We ran optB88-vdW//rev-vdW-DF2 on the reaction TiCpCl* → TiCl* + (Cp)* on N/Ti-terminated TiN(100) (remark: this method puts whole depositions too far uphill) and found that its reaction energy (each species adsorbed separately) is 1.86 eV.